| Formula | Space group | Theory | Vzz(Ca) [×10²¹ V/m²] | ηQ(Ca) | Ca quadrupolar coupling magnitude [MHz] | Highest pure quadrupole resonance frequency of calcium [MHz] | Vzz(Ga) [×10²¹ V/m²] | ηQ(Ga) |
|---|---|---|---|---|---|---|---|---|
| Ca2 Ga1 In6 | Cmmm | r2SCAN meta-GGA | 0.19 | 0.57 | 0.185 | 0.038 | 0.46 | 0.41 |